Computed values

According to PBE0-D3(BJ)//ωB97X-D3(BJ), the electron-impact fragmentation of SiH2(NCO) gas into the positive ion SiH2⁺ and the negative ion NCO⁻ (remark: not checked against measurements) has a thermochemical threshold at 0 K of 9.70 eV. At the PBE0-D3(BJ)//ωB97X-D3(BJ) level, dissociative ionization of gaseous ZnCl(O2CH) into Zn(O2CH) + Cl⁺ + 2 e⁻ by electron impact (remark: not checked against measurements) shows a thermochemical threshold at 0 K of 17.30 eV. According to PBE0-D3(BJ)//ωB97X-D3(BJ), the capture of a free electron by vapor-phase In(CF3)2 with dissociation to In(CF3)⁻ + CF3 (remark: not checked against measurements) has a thermochemical threshold at 0 K of 0.03 eV. According to r²SCAN-D4//ωB97X-D3(BJ), the gas-phase EI fragmentation SnH2(AsH3) + e⁻ → [SnH(AsH3)]⁺ + H + 2e⁻ (remark: not checked against measurements) has a thermochemical threshold at 0 K of 9.18 eV. According to PBE0-D3(BJ)//ωB97X-D3(BJ), the gas-phase dissociative electron attachment e⁻ + CH2(SiCl3)2 → SiCl3CH2SiCl2 + Cl⁻ (parent molecule: bis(trichlorosilyl)methane) (remark: not checked against measurements) has a thermochemical threshold at 0 K of 1.13 eV. At the CCSD(T)//ωB97X-D3(BJ) level, the gas-phase dissociative electron attachment e⁻ + SiFBr2I → SiFBrI + Br⁻ (remark: not checked against measurements) shows a thermochemical threshold at 0 K of 0.59 eV. At the PBE0-D3(BJ)//ωB97X-D3(BJ) level, dissociative electron capture by gaseous ZnClBr to give ZnBr⁻ and atomic chlorine (remark: not checked against measurements) shows a thermochemical threshold at 0 K of 2.15 eV. According to ωB97M-V//ωB97X-D3(BJ), the gas-phase dissociative electron attachment e⁻ + GaMe2(OSiH3) → GaMe(OSiH3)⁻ + CH3 (remark: not checked against measurements) has a thermochemical threshold at 0 K of 1.45 eV. According to r²SCAN-D4//ωB97X-D3(BJ), the gas-phase ion-pair formation e⁻ + ZrH2Cl → ZrHCl⁺ + H⁻ + e⁻ (remark: not checked against measurements; a structure keeps a stray imaginary mode) has a thermochemical threshold at 0 K of 9.42 eV. According to r²SCAN-D4//ωB97X-D3(BJ), the gas-phase dissociative ionization e⁻ + Cu(NHMe) → Cu + NHMe⁺ (rearranged) + 2 e⁻ (remark: not checked against measurements) has a thermochemical threshold at 0 K of 8.37 eV. At the B2GP-PLYP-D3(BJ)//ωB97X-D3(BJ) level, dissociative electron capture by gaseous SiF3Cl to give SiF2Cl⁻ and atomic fluorine (remark: not checked against measurements) shows a thermochemical threshold at 0 K of 4.27 eV. According to CCSD(T)//ωB97X-D3(BJ), the gas-phase ion-pair formation e⁻ + Y(OMe)2 → Y(OMe)⁺ + OCH3⁻ + e⁻ (remark: not checked against measurements) has a thermochemical threshold at 0 K of 8.89 eV. According to r²SCAN-D4//ωB97X-D3(BJ), the gas-phase dissociative ionization e⁻ + Ru(CO)3(PH3) → Ru(CO)3 + PH3⁺ + 2 e⁻ (remark: not checked against measurements) has a thermochemical threshold at 0 K of 11.28 eV. According to PBE0-D3(BJ)//ωB97X-D3(BJ), the gas-phase dissociative ionization e⁻ + Al(NEt2)3 → Al(NEt2)2 + NEt2⁺ (rearranged) + 2 e⁻ (remark: not checked against measurements) has a thermochemical threshold at 0 K of 8.91 eV. At the B2GP-PLYP-D3(BJ)//ωB97X-D3(BJ) level, the gas-phase dissociative electron attachment e⁻ + Sn(tBu)(NMe2)2 → Sn(tBu)(NMe2)⁻ + NMe2 (remark: not checked against measurements) shows a thermochemical threshold at 0 K of 0.59 eV. At the r²SCAN-D4//ωB97X-D3(BJ) level, the gas-phase dissociative ionization e⁻ + pyrazine → C4H3N2⁺ (SMILES [c]1cnccn1) + H + 2 e⁻ shows a thermochemical threshold at 0 K of 12.28 eV. At the B2GP-PLYP-D3(BJ)//ωB97X-D3(BJ) level, the gas-phase dissociative ionization e⁻ + Zr(OMe)4(NH3) → Zr(OMe)3(NH3) + OCH3⁺ (rearranged) + 2 e⁻ (remark: not checked against measurements) shows a thermochemical threshold at 0 K of 12.09 eV. At the PBE0-D3(BJ)//ωB97X-D3(BJ) level, the gas-phase dissociative electron attachment e⁻ + SiHMeCl → SiMeCl⁻ + H (remark: not checked against measurements) shows a thermochemical threshold at 0 K of 1.56 eV. According to ωB97M-V//ωB97X-D3(BJ), the gas-phase dissociative ionization e⁻ + SiH(OEt) → Si(OEt)⁺ + H + 2 e⁻ (remark: not checked against measurements) has a thermochemical threshold at 0 K of 9.13 eV. According to CCSD(T)//ωB97X-D3(BJ), the gas-phase electron-impact dissociative ionization W(CO)(NH3) + e⁻ → NH3⁺ + W(CO) + 2e⁻ (remark: not checked against measurements; a ground state's spin is unsure) has a thermochemical threshold at 0 K of 11.57 eV. At the PBE0-D3(BJ)//ωB97X-D3(BJ) level, the gas-phase dissociative electron attachment e⁻ + Zn(dmae)2 → Zn(dmae) + dmae⁻ (dmae: 2-dimethylaminoethoxo) (remark: not checked against measurements) shows a thermochemical threshold at 0 K of 2.41 eV. According to PBE0-D3(BJ)//ωB97X-D3(BJ), the electron-attachment-induced cleavage of vapor-phase MoCl4 into neutral MoCl3 and the atomic chlorine anion (remark: not checked against measurements) has a thermochemical threshold at 0 K of -0.10 eV. According to B2GP-PLYP-D3(BJ)//ωB97X-D3(BJ), the gas-phase dissociative ionization e⁻ + GaCl2(OtBu) → GaCl(OtBu) + Cl⁺ + 2 e⁻ (remark: not checked against measurements) has a thermochemical threshold at 0 K of 17.07 eV. According to PBE0-D3(BJ)//ωB97X-D3(BJ), the gas-phase ion-pair formation e⁻ + SnH3(SiH3) → SnH3⁻ + SiH3⁺ + e⁻ (remark: not checked against measurements) has a thermochemical threshold at 0 K of 9.18 eV.